Q: What does r²SCAN+rVV10 give for Ta3 cluster adsorbed on monolayer WS₂ (remark: this method missed its lab check; reactions weren't searched for, so a lower one may exist)?
A: The energy of the configuration with broken surface bonds relative to the lowest-energy intact one is -3.99 eV.

Q: What does PBEsol give for W ad-cluster of 3 atoms on Ti(0001) (remark: the slab's magnetism may be an artefact; the same calculation in r2SCAN+rVV10 missed its lab check; reactions weren't searched for, so a lower one may exist)?
A: The energy of the configuration with broken surface bonds relative to the lowest-energy intact one is -0.89 eV.

Task: estimate the r²SCAN+rVV10 result for Rh3 cluster adsorbed on monolayer MoSe₂ (remark: this method missed its lab check; reactions weren't searched for, so a lower one may exist).
Answer: energy of the configuration with broken surface bonds relative to the lowest-energy intact one -1.41 eV

Task: estimate the r²SCAN+rVV10 result for a cluster of 5 Cu atoms on the bare monoclinic ZrO₂(1̄11) surface (remark: this method missed its lab check; reactions weren't searched for, so a lower one may exist).
Answer: energy of the configuration with broken surface bonds relative to the lowest-energy intact one 0.07 eV

Q: What does r²SCAN+rVV10 give for a 6-atom W cluster on bare wurtzite ZnO(10-10) (remark: this method missed its lab check; reactions weren't searched for, so a lower one may exist)?
A: The energy of the configuration with broken surface bonds relative to the lowest-energy intact one is -2.44 eV.

Task: estimate the PBEsol result for a 3-atom Ni cluster on a θ-TaN(0001) slab whose next N plane is replaced entirely by NH (remark: an idealized termination; the same calculation in r2SCAN+rVV10 missed its lab check; reactions weren't searched for, so a lower one may exist).
Answer: energy of the configuration with broken surface bonds relative to the lowest-energy intact one -0.91 eV

Task: estimate the r²SCAN+rVV10 result for a 3-atom Cu cluster on Si(100)-(2×1), with one H on each dimer atom (remark: this method missed its lab check; reactions weren't searched for, so a lower one may exist).
Answer: energy of the configuration with broken surface bonds relative to the lowest-energy intact one -0.58 eV

Q: What does r²SCAN+rVV10 give for a 6-atom Ti cluster on Al(111) (remark: this method missed its lab check; reactions weren't searched for, so a lower one may exist)?
A: The energy of the configuration with broken surface bonds relative to the lowest-energy intact one is -3.13 eV.

Task: estimate the r²SCAN+rVV10 result for 5-atom Ir nucleus on a substrate-free MoS₂ monolayer with one S vacancy for every 16 top S sites (remark: this method missed its lab check; reactions weren't searched for, so a lower one may exist).
Answer: energy of the configuration with broken surface bonds relative to the lowest-energy intact one -0.08 eV

Task: estimate the r²SCAN+rVV10 result for a 3-atom Ru cluster on TiN(111), with a full layer of NH in the places of the next N (remark: an idealized termination; this method missed its lab check; reactions weren't searched for, so a lower one may exist).
Answer: energy of the configuration with broken surface bonds relative to the lowest-energy intact one -1.90 eV

Task: estimate the r²SCAN+rVV10 result for a cluster of 2 W atoms on α-cristobalite SiO₂(101) with 4.9 surface Cl per nm² (remark: this method missed its lab check; reactions weren't searched for, so a lower one may exist).
Answer: energy of the configuration with broken surface bonds relative to the lowest-energy intact one -2.43 eV

Q: What does r²SCAN+rVV10 give for a 5-atom Co cluster on monolayer 1T-PtSe2 (remark: this method missed its lab check; reactions weren't searched for, so a lower one may exist)?
A: The energy of the configuration with broken surface bonds relative to the lowest-energy intact one is -6.11 eV.

Q: What does r²SCAN+rVV10 give for Ru5 adsorbed on single-layer 1T-HfS₂ (remark: this method missed its lab check; reactions weren't searched for, so a lower one may exist)?
A: The energy of the configuration with broken surface bonds relative to the lowest-energy intact one is -1.64 eV.

Q: What does r²SCAN+rVV10 give for Ta5 cluster adsorbed on monolayer WSe₂ (remark: this method missed its lab check; reactions weren't searched for, so a lower one may exist)?
A: The energy of the configuration with broken surface bonds relative to the lowest-energy intact one is -2.10 eV.

Q: What does PBEsol give for Ta_5/W₂N(001), tetragonal β-Mo₂N prototype, unterminated (remark: the surface is metastable, as it has a lower form; the same calculation in r2SCAN+rVV10 missed its lab check; reactions weren't searched for, so a lower one may exist)?
A: The energy of the configuration with broken surface bonds relative to the lowest-energy intact one is -2.45 eV.

Q: What does r²SCAN+rVV10 give for Ta ad-cluster of 4 atoms on Ir(111) (remark: this method missed its lab check; reactions weren't searched for, so a lower one may exist)?
A: The energy of the configuration with broken surface bonds relative to the lowest-energy intact one is -2.42 eV.